Calculations on the CsClF6(11-20) surface (space group R-3m, rhombohedral) (d_slab = 11.4 Å) with DFT (r2SCAN) yield an ionization potential of 8.04 eV. Calculations on a (100) film of Sr2In2O5 (about 14 Å thick (on the ordered crystal's own axes)) with rev-vdW-DF2 yield an ionization potential of 4.31 eV. With TASK, we obtain for the CsCdInP2(100) surface (space group C2/m, monoclinic) (d_slab = 13.7 Å) an ionization potential of 3.50 eV. Calculations on an ultrathin sheet of ordered MoS0.5SeTe0.5 (space group Cm, monoclinic) (1-layer) with r²SCAN+D3(BJ) (remark: doubtful) yield an ionization potential of 5.11 eV. With DFT (r2SCAN), we obtain for the (10-11) surface plane of In2Te3 (indium sesquitelluride) (space group R-3c, rhombohedral) (d_slab = 9.2 Å) an ionization potential of 5.61 eV. With HISS, we obtain for the AgCuO2(010) surface (space group P21/c, monoclinic) (d_slab = 6.5 Å) an ionization potential of 6.07 eV. Calculations on the Cd2HgSeTe2(010) surface (space group Cmc21, orthorhombic) (d_slab = 3.9 Å) with PBEsol+D3 yield an ionization potential of 5.44 eV. Calculations on the (110) surface of GaNbO4 (space group Pnc2) (8.5 Å film) with DFT (LDA) yield an ionization potential of 8.44 eV. Calculations on the ordered GaP0.6As0.4(010) surface (space group Cm, monoclinic) (d_slab = 5.9 Å) with DFT-PBEsol yield an ionization potential of 5.23 eV. With HISS+SOC, we obtain for the BaPbHgO2Br2(010) surface (space group Cm, monoclinic) (d_slab = 4.1 Å) an ionization potential of 6.96 eV. Calculations on the BaAl2Te4(100) surface (space group P4/nbm, tetragonal) (d_slab = 8.4 Å) with DFT-PBEsol yield an ionization potential of 5.53 eV. With hybrid DFT (HSE06), we obtain for the (100) surface of CsRbBr2F2 (space group I4mm) (8.3 Å film) an ionization potential of 5.48 eV. With HISS, we obtain for the K2AgCoH6(11-20) surface (space group P-3m1, trigonal) (d_slab = 8.4 Å) an ionization potential of 5.19 eV. Calculations on the (001) surface of SnGe3 (space group Cmcm) (8.3 Å film, hydrogen-capped) with PBEsol+D3(BJ) yield an ionization potential of 4.42 eV. With HISS, we obtain for the Ca6Sn2O(10-10) surface (space group P-3m1, trigonal) (d_slab = 11.9 Å) an ionization potential of 3.79 eV. Calculations on the BaVAsO6(11-20) surface (space group P312, trigonal) (d_slab = 5.0 Å) with hybrid DFT (HSE06) yield an ionization potential of 8.83 eV.